Computed values

crystal & symmetry & case & functional & remark & result \\
\hline
tetragonal HfAuAg (110) surface & P4/mmm & 9.9 Å thick film & PBEsol & - & density of states within about 0.2 eV of the Fermi level 0.463 states/eV per atom \\
tetragonal Co$_5$Si (101) surface & P4/mmm & 5.0 Å thick film & PBEsol+DMFT & - & largest lasting moment of a d shell in the paramagnet 1.408 μB; largest instantaneous moment of a d shell 1.811 μB; mass enhancement of the quasiparticles 3.064 \\
tetragonal NaAg$_2$PS$_4$ & I$\bar{4}$2m & - & HSE06 & - & energy of formation -0.52 eV per atom \\
monoclinic BaSrSn$_3$O$_8$ & Cm & - & HSE06 & doubtful: it includes the strain energy of another functional's geometry & energy of mixing from Ba2Sn3O8 and Sr2Sn3O8 in the C2/m structure 7.261 meV/atom \\